{"formula": "wurtzite aluminum nitride", "sg": "P63mc", "case": "vacancy–Y defect pair (Va_Al–Y_Al), charge 0, spin 3/2, about Cs symmetry, nucleus: Al with 4 N at 1.87 to 1.88 Å, 1.88 Å from the atom with the most spin, mean of 2 alike", "xc": "PBEsol on HSE06 geometries", "remark": "the sign means little, as η is near 1", "²⁷Al quadrupolar coupling constant [MHz]": 2.74}
{"formula": "sapphire (alumina)", "case": "Pt dopant on an Al site (Pt_Al), charge -2, spin 1/2, about C1 symmetry, nucleus: Al with 6 O at 1.86 to 1.97 Å, 4.59 Å from the atom with the most spin", "xc": "HSE06", "remark": "this charge is never the stable one", "²⁷Al quadrupolar coupling constant [MHz]": 1.73, "electric field gradient asymmetry parameter": 0.46, "local spin population from Voronoi analysis [electrons]": 0.002, "PAW-sphere s spin population of the atom [electrons]": 0.001, "site-projected net spin of p character (PAW sphere) [electrons]": 0.001}